r2SCAN meta-GGA run on amorphous indium gallium zinc oxide with an atomic ratio of In:Ga:Zn = 2:1:3, O atom (bonded to 3 In and 1 Zn; 3.70 Å from the defect) at interstitial H (charge -1; as a hydroxyl; nearest metals Zn at 2.3 Å, Zn at 2.4 Å, Zn at 2.5 Å, In at 2.5 Å and Zn at 2.7 Å) (remark: not checked against measurements; a learned potential made the glass; it may ionize in a larger cell; metals trap two of the electrons, and in HSE06 such forms are almost never as stable as charge +1; includes a lasting rearrangement of the glass; without the cell's charged background, about 0.2 eV higher per unit of positive charge; with the core hole its sign may differ) finished: initial-state O 1s binding-energy shift (relative to its element's mean in the defect-free film) = -0.01 eV, initial-state O 1s binding-energy shift (relative to the same atom without the defect) = 0.02 eV
r2SCAN meta-GGA run on non-crystalline In-Ga oxide of metal composition In:Ga = 3:1, O atom (bonded to 2 In and 1 Ga; to 3 In and 1 Ga without the defect; 2.69 Å from the defect) at interstitial H (charge -1; as H on metal; nearest metals In at 1.8 Å, In at 1.9 Å, Ga at 3.1 Å, In at 3.2 Å and In at 3.4 Å) (remark: not checked against measurements; a learned potential made the glass; usually not the lowest form at this charge; includes a lasting rearrangement of the glass; without the cell's charged background, about 0.2 eV higher per unit of positive charge; with the core hole its sign may differ) finished: initial-state O 1s binding-energy shift (relative to its element's mean in the defect-free film) = 0.00 eV, initial-state O 1s binding-energy shift (relative to the same atom without the defect) = -0.41 eV
r2SCAN meta-GGA run on amorphous indium gallium zinc oxide with an atomic ratio of In:Ga:Zn = 1:1:2, O atom (bonded to 1 In, 1 Ga and 2 Zn; to 2 In and 2 Zn without the defect; 2.46 Å from the defect) at interstitial H (charge -1; as H on metal; nearest metals In at 1.8 Å, In at 1.9 Å, Zn at 2.2 Å, Zn at 2.9 Å and Zn at 3.2 Å) (remark: not checked against measurements; a learned potential made the glass; usually not the lowest form at this charge; includes a lasting rearrangement of the glass; without the cell's charged background, about 0.2 eV higher per unit of positive charge; with the core hole its sign may differ) finished: initial-state O 1s binding-energy shift (relative to its element's mean in the defect-free film) = -0.14 eV, initial-state O 1s binding-energy shift (relative to the same atom without the defect) = -0.18 eV
r2SCAN meta-GGA run on amorphous In-Ga-Zn oxide (In:Ga:Zn = 5:1:6), O atom (bonded to 1 In and 3 Zn; 3.16 Å from the defect) at interstitial H (charge -1; as H on metal; nearest metals Zn at 1.6 Å, In at 2.0 Å, Zn at 3.0 Å, Ga at 3.1 Å and Zn at 3.2 Å) (remark: not checked against measurements; a learned potential made the glass; usually not the lowest form at this charge; without the cell's charged background, about 0.2 eV higher per unit of positive charge; with the core hole its sign may differ) finished: initial-state O 1s binding-energy shift (relative to its element's mean in the defect-free film) = -0.09 eV, initial-state O 1s binding-energy shift (relative to the same atom without the defect) = -0.06 eV
r2SCAN meta-GGA run on amorphous In-Ga oxide (In:Ga = 2:1), O atom (neighbours Ga at 1.98 Å (which has 6 O), In at 2.10 Å (6 O), In at 2.14 Å (6 O)), defect-free, quenched sample 2 (remark: not checked against measurements; a learned potential made the glass) finished: initial-state O 1s binding-energy shift (relative to its element's mean in the defect-free film) = -0.51 eV
r2SCAN meta-GGA run on non-crystalline InGaZnO4 formed by cooling at 270 kelvin per picosecond, O atom (bonded to 1 Ga and 2 Zn; 3.35 Å from the defect) at an O vacancy (charge +2; the missing O was bonded to 2 In and 1 Ga; nearest metals Ga at 2.1 Å, In at 2.4 Å, In at 2.8 Å, Ga at 3.5 Å and In at 3.8 Å) (remark: not checked against measurements; a learned potential made the glass; includes a lasting rearrangement of the glass; without the cell's charged background, about 0.2 eV higher per unit of positive charge; with the core hole its sign may differ) finished: initial-state O 1s binding-energy shift (relative to its element's mean in the defect-free film) = 0.07 eV, initial-state O 1s binding-energy shift (relative to the same atom without the defect) = 0.47 eV
r2SCAN meta-GGA run on amorphous indium gallium zinc oxide with an atomic ratio of In:Ga:Zn = 4:1:1, O atom (bonded to 3 In and 1 Zn; 3.50 Å from the defect) at interstitial H (charge +1; as a hydroxyl; nearest metals In at 2.6 Å, In at 2.6 Å, In at 2.7 Å, In at 3.2 Å and In at 3.5 Å) (remark: not checked against measurements; a learned potential made the glass; the structure isn't a minimum in HSE06; without the cell's charged background, about 0.2 eV higher per unit of positive charge; with the core hole its sign may differ) finished: initial-state O 1s binding-energy shift (relative to its element's mean in the defect-free film) = 0.15 eV, initial-state O 1s binding-energy shift (relative to the same atom without the defect) = 0.07 eV
r2SCAN meta-GGA run on amorphous indium gallium zinc oxide with an atomic ratio of In:Ga:Zn = 1:2:1, O atom (bonded to 2 Ga and 1 Zn; 2.84 Å from the defect) at interstitial H (charge +1; as a hydroxyl; nearest metals Zn at 2.4 Å, Zn at 2.5 Å, Zn at 2.7 Å, Ga at 3.1 Å and Ga at 3.1 Å) (remark: not checked against measurements; a learned potential made the glass; without the cell's charged background, about 0.2 eV higher per unit of positive charge; with the core hole its sign may differ) finished: initial-state O 1s binding-energy shift (relative to its element's mean in the defect-free film) = 0.10 eV, initial-state O 1s binding-energy shift (relative to the same atom without the defect) = 0.08 eV
r2SCAN meta-GGA run on amorphous indium gallium zinc oxide with an atomic ratio of In:Ga:Zn = 1:4:1, O atom (bonded to 2 Ga and 1 Zn; 2.73 Å from the defect) at interstitial H (charge -1; as H on metal; nearest metals Ga at 1.5 Å, Zn at 1.7 Å, Ga at 2.9 Å, Ga at 3.3 Å and Ga at 3.4 Å) (remark: not checked against measurements; a learned potential made the glass; usually not the lowest form at this charge; without the cell's charged background, about 0.2 eV higher per unit of positive charge; with the core hole its sign may differ) finished: initial-state O 1s binding-energy shift (relative to its element's mean in the defect-free film) = -0.45 eV, initial-state O 1s binding-energy shift (relative to the same atom without the defect) = -0.05 eV
r2SCAN meta-GGA run on non-crystalline In-Ga oxide of metal composition In:Ga = 1:2, O atom (bonded to 2 In and 1 Ga; 1.96 Å from the defect) at an O vacancy (charge +2; the missing O was bonded to 1 In and 2 Ga; nearest metals Ga at 1.8 Å, Ga at 2.2 Å, In at 2.7 Å, Ga at 3.5 Å and Ga at 3.5 Å) (remark: not checked against measurements; a learned potential made the glass; includes a lasting rearrangement of the glass; without the cell's charged background, about 0.2 eV higher per unit of positive charge; with the core hole its sign may differ) finished: initial-state O 1s binding-energy shift (relative to its element's mean in the defect-free film) = -0.22 eV, initial-state O 1s binding-energy shift (relative to the same atom without the defect) = 0.16 eV
r2SCAN meta-GGA run on amorphous indium gallium zinc oxide with an atomic ratio of In:Ga:Zn = 2:3:1, O atom (bonded to 2 Ga and 1 Zn; to 1 In, 1 Ga and 1 Zn without the defect; 3.64 Å from the defect) at an O vacancy (charge 0; the missing O was bonded to 1 In and 3 Ga; nearest metals In at 1.8 Å, Ga at 2.0 Å, Ga at 2.3 Å, Ga at 2.3 Å and Zn at 3.5 Å) (remark: not checked against measurements; a learned potential made the glass; with the core hole its sign may differ) finished: initial-state O 1s binding-energy shift (relative to its element's mean in the defect-free film) = -0.65 eV, initial-state O 1s binding-energy shift (relative to the same atom without the defect) = -0.18 eV
r2SCAN meta-GGA run on amorphous indium gallium zinc oxide with an atomic ratio of In:Ga:Zn = 2:1:1, O atom (bonded to 2 In, 1 Ga and 1 Zn; 3.13 Å from the defect) at an O vacancy holding two H (charge 0; as two H on metals; the missing O was bonded to 1 In, 1 Ga and 1 Zn; nearest metals Zn at 1.5 Å, Ga at 2.0 Å, In at 2.2 Å, Ga at 2.8 Å and Zn at 3.7 Å) (remark: not checked against measurements; a learned potential made the glass; with the core hole its sign may differ) finished: initial-state O 1s binding-energy shift (relative to its element's mean in the defect-free film) = 0.13 eV, initial-state O 1s binding-energy shift (relative to the same atom without the defect) = -0.07 eV